First-principles data

With SevenNet-l3i5 (machine-learned potential), we obtain for the S(Se)⁰ defect in S2 Se1 Zn3 [I-4m2, tetragonal] (30-atom simulation cell, with respect to the elemental phases) a formation energy of -0.2 eV.
Calculations on a neutral Si vacancy (site 2 of 5) in Ge4Si7C [R3] (24-atom cell, from the pure elements) with DFT (LDA) (remark: doubtful: it includes the strain energy of another functional's geometry) yield a formation energy of 2.4 eV.
With OFR2, we obtain for a neutral N vacancy (next to 3 Al and 1 Ga) in YGaAl6N8 [P-42m] (32-atom cell, from the pure elements) (remark: doubtful: it includes the strain energy of another functional's geometry) a formation energy of 5.1 eV.
With DFT-PBEsol, we obtain for the V(B)⁰ defect in TaMnB4 (tantalum manganese boride) [P6/mmm, hexagonal] (48-atom simulation cell, with respect to the elemental phases) (remark: doubtful) a formation energy of 0.5 eV.
With r2SCAN-L, we obtain for the V(Au)⁰ defect in Mg4Rh2AuCu intermetallic [R-3m, rhombohedral] (32-atom simulation cell, with respect to the elemental phases) (remark: doubtful: it includes the strain energy of another functional's geometry) a formation energy of 1.3 eV.
With vdW-DF3-opt2, we obtain for a neutral Se-on-S antisite (site 2 of 2) in Hf3ZrS2Se6 [P3m1] (36-atom cell, from the pure elements) (remark: doubtful: it includes the strain energy of another functional's geometry) a formation energy of 0.6 eV.
Calculations on the V(Mn)⁰ defect (next to 6 Mn) in Zr3Mn8Ga intermetallic [P3m1, trigonal] (36-atom simulation cell, with respect to the elemental phases) with DFT-r2SCAN (remark: doubtful: it includes the strain energy of another functional's geometry) yield a formation energy of 1.1 eV.
With DFT-r2SCAN, we obtain for the C(i)⁰ defect in CuMn2Ge2 (copper manganese germanide) [Pmma, orthorhombic] (30-atom simulation cell, with respect to the elemental phases) a formation energy of 1.9 eV.
With PET-MAD-S 1.6 (machine-learned potential), we obtain for the Mo(Ta)⁰ defect (site 1 of 2) in Ta4Mo3 intermetallic [R-3m, rhombohedral] (28-atom cell, Mo-rich growth conditions) a formation energy of -0.3 eV.
Calculations on the V(C)⁰ defect (site 2 of 2) in ordered Ta0.5Nb0.5C [R3m, rhombohedral] (28-atom simulation cell, with respect to the elemental phases) with DFT-HSE06 (remark: doubtful: it includes the strain energy of another functional's geometry) yield a formation energy of 2.4 eV.
With DFT-HSE06, we obtain for the Cu(Sn)⁰ defect (site 2 of 2) in Pd12CuSn3 intermetallic [P4/mmm, tetragonal] (32-atom simulation cell, with respect to the elemental phases) (remark: doubtful: it includes the strain energy of another functional's geometry) a formation energy of 2.2 eV.
With PBEsol+D3, we obtain for the V(As)⁰ defect (site 2 of 5) in As5 Ga4 In2 P1 [Cm, monoclinic] (36-atom simulation cell, with respect to the elemental phases) (remark: doubtful: it includes the strain energy of another functional's geometry) a formation energy of 3.3 eV.
Calculations on the V(Nb)⁰ defect (8-fold site) in Nb6WZn intermetallic [I4/mmm, tetragonal] (32-atom simulation cell, with respect to the elemental phases) with DFT-r2SCAN yield a formation energy of 2.8 eV.
With SOGGA, we obtain for the V(Cu)⁰ defect in HfPt6Cu intermetallic [P4/mmm, tetragonal] (32-atom simulation cell, with respect to the elemental phases) (remark: doubtful: it includes the strain energy of another functional's geometry) a formation energy of 1.5 eV.
With mBEEF, we obtain for the Se(Te)⁰ defect (next to 3 Ge) in ordered Sn0.4Ge0.6Se0.4Te0.6 [R3m, rhombohedral] (40-atom simulation cell, with respect to the elemental phases) (remark: doubtful: it includes the strain energy of another functional's geometry) a formation energy of -0.1 eV.
Calculations on the V(Pt)⁰ defect (8-fold site) in Nb4Pt5Ge5 (niobium platinum germanide) [C2, monoclinic] (28-atom simulation cell, with respect to the elemental phases) with DFT-r2SCAN yield a formation energy of 3.3 eV.
With DFT (LDA), we obtain for the V(Ca)⁰ defect (4-fold site) in Ca3TaN3 (calcium tantalum nitride) [Cmcm, orthorhombic] (28-atom simulation cell, with respect to the elemental phases) (remark: doubtful: it includes the strain energy of another functional's geometry) a formation energy of 4.7 eV.
With DFT-HSE06, we obtain for the V(Se)⁰ defect (site 6 of 7) in ordered TiPtSe3.5Te0.5 [Pm, monoclinic] (24-atom simulation cell, with respect to the elemental phases) (remark: doubtful: it includes the strain energy of another functional's geometry) a formation energy of 1.8 eV.
With optB88-vdW, we obtain for a neutral Pd vacancy (14-fold site) in Pd3Ni3Ag2Sn4 [P2/m] (24-atom cell, from the pure elements) (remark: doubtful: it includes the strain energy of another functional's geometry) a formation energy of 0.2 eV.
Calculations on the V(Ni)⁰ defect in CrNi2 intermetallic [I4/mmm, tetragonal] (27-atom cell, Ni-rich growth conditions) with DFT-PBEsol yield a formation energy of 2.2 eV.
With DFT-PBEsol, we obtain for the F(i)⁰ defect in Ge1 Hf2 O8 Zr1 [I-42m, tetragonal] (24-atom simulation cell, with respect to the elemental phases) a formation energy of 0.9 eV.
Calculations on the V(Sn)⁰ defect (site 4 of 4) in ordered Sn0.5Si0.125Ge0.375 [Pmm2, orthorhombic] (32-atom simulation cell, with respect to the elemental phases) with TM (remark: doubtful: it includes the strain energy of another functional's geometry) yield a formation energy of 0.7 eV.
Calculations on a neutral Ti-on-Ag antisite in ZrTi2AgN [P4/mmm] (30-atom cell, from the pure elements) with r2SCAN+D3(BJ)-ATM yield a formation energy of 0.1 eV.
With SevenNet-l3i5 (machine-learned potential), we obtain for the V(Cs)⁰ defect (next to 6 H) in Cs3 F1 H2 [P-3m1, trigonal] (24-atom simulation cell, with respect to the elemental phases) a formation energy of 1.9 eV.
Calculations on the V(As)⁰ defect (site 1 of 2) in K2As3 (potassium arsenide) [Fmmm, orthorhombic] (30-atom cell, K-rich growth conditions) with DFT-r2SCAN yield a formation energy of 0.3 eV.
Calculations on the V(C)⁰ defect (next to 2 Hf and 4 Ti) in ordered Hf0.5Ti1.5C [P-3m1, trigonal] (36-atom simulation cell, with respect to the elemental phases) with DFT-HSE06 (remark: doubtful: it includes the strain energy of another functional's geometry) yield a formation energy of 2.8 eV.
With DFT-PBEsol, we obtain for the V(Au)⁰ defect in Ba8RhAu2Cu intermetallic [P2/m, monoclinic] (24-atom simulation cell, with respect to the elemental phases) a formation energy of 1.2 eV.
Calculations on the V(Ag)⁰ defect in Ag2Sn3Se8 (silver tin selenide) [C2/m, monoclinic] (26-atom simulation cell, with respect to the elemental phases) with PET-OMat-S (machine-learned potential) yield a formation energy of 0.9 eV.
Calculations on the V(C)⁰ defect (site 2 of 3) in Sc8C5 (scandium carbide) [C2/m, monoclinic] (26-atom cell, Sc-rich growth conditions) with DFT (LDA) (remark: doubtful: it includes the strain energy of another functional's geometry) yield a formation energy of 0.4 eV.
With optB88-vdW, we obtain for the V(Mg)⁰ defect (next to 10 Mg and 2 Zr) in Mg14ZrNi intermetallic [P-6m2, hexagonal] (32-atom simulation cell, with respect to the elemental phases) (remark: doubtful: it includes the strain energy of another functional's geometry) a formation energy of 1.3 eV.
Calculations on a neutral O vacancy (4-fold site) in LiH3O2 [C2/m] (48-atom cell, from the pure elements) with TM (remark: doubtful: it includes the strain energy of another functional's geometry) yield a formation energy of 3.7 eV.
With PET-MAD-S 1.6 (machine-learned potential), we obtain for the V(S)⁰ defect (site 6 of 7) in S7 Se1 Ta1 W3 [Pm, monoclinic] (24-atom simulation cell, with respect to the elemental phases) (remark: doubtful: it includes the strain energy of another functional's geometry) a formation energy of 3.7 eV.